Calculated properties

compound & space group & case & theory & remark & mean electron mass [m_e] \\
\hline
In$_3$AlLa$_4$Se$_8$ & Cm, monoclinic & - & r2SCAN & - & 0.87 \\
Rb2MnHgCl6 & Fm-3m & - & r2SCAN+rVV10 & not the ground state & 0.28 \\
Pt$_2$SnSe$_6$ & P$\bar{3}$1m, trigonal & two-dimensional (2D) nanosheet, 2 layers & mBEEF & - & 1.41 \\
Ca$_4$CdO$_5$ & C2/m, monoclinic & - & r2SCAN & - & 0.44 \\
RhCoTe$_2$Br$_2$ & Pm, monoclinic & - & HSE06 & - & 0.46 \\
NaLiZnTe2 & P3m1 & - & PBEsol & - & 0.11 \\
TiCuCsSe$_3$ & P2$_1$/m, monoclinic & - & r2SCAN & doubtful: the gap is so narrow that the bands may be inverted & 1.07 \\
Bi$_4$Sb$_2$Se$_4$S$_2$Te$_3$ & P$\bar{1}$, triclinic & - & r2SCAN & - & 0.16 \\